First-principles data

* dehydrated amorphous SiO₂ with strained, exposed Si sites and 1.4 free OH/nm², C atom (in C2H4; bonded to 2 H and C, and to O of the surface) of reacted C2H4 (inserted into a surface Si-O bond), coverage 0.69 × 10¹⁴ cm⁻²: HSE06 ΔSCF on r2SCAN+rVV10 geometries (remark: not checked against measurements; one small patch, and a learned potential made the glass; the surface is metastable, as it has a lower form; other products may be lower) C 1s core-electron binding energy shift (ΔCEBE) relative to C bound to 2 H and C in an isolated C₂H₄ molecule 1.61 eV